added nitrogen atom in amorphous Ta$_{50}$N$_{32}$O$_{18}$, mean value for the set of cells by r2SCAN on a learned potential's geometries (remark: a learned potential made the glass; too high, as those sites weren't relaxed in DFT) -> median ΔE$_{site}$ of the other sites above the global-minimum site 4.07 eV
an extra S atom in amorphous Ru50Ta50, mean over cells by r2SCAN on a learned potential's geometries (remark: a learned potential made the glass; too high, as those sites weren't relaxed in DFT) -> median ΔE$_{site}$ of the other sites above the global-minimum site 2.03 eV
an extra F atom in amorphous Ta4N, mean over cells by r2SCAN on a learned potential's geometries (remark: a learned potential made the glass; too high, as those sites weren't relaxed in DFT) -> median ΔE$_{site}$ of the other sites above the global-minimum site 2.00 eV